Mo (Im-3m, cubic), atomic S adsorbate on the (110)-oriented surface, unreconstructed vicinal (5 4 -1) surface, steps along [1-11], terrace width 11.5 Å, one S per 8.1 Å of step length, S at a step site, bound to 2 step-edge and 1 terrace Mo atoms / r²SCAN+rVV10 on rescaled PBEsol geometries (remark: not checked against measurements) / energy relative to the most stable terrace site 0.14 eV
Cu (Fm-3m, cubic), atomic P adsorbate on the (111)-oriented surface, unreconstructed (557) vicinal, 12.4 Å wide terraces bounded by close-packed A steps (square microfacets), P in mid-terrace hcp hollows with 3 bonds to terrace Cu, adsorbates 7.6 Å apart parallel to the steps / RPBE on rescaled PBEsol geometries (remark: not checked against measurements) / energy relative to the most stable terrace site 0.07 eV